Compound; Space group; System; Theory; Specific surface energy [J/m²]
(110)-oriented Fe₄CoPt₅ surface; P4/mmm, no. 123; d_slab = 7.6 Å; SevenNet-l3i5 (machine-learned potential); 2.08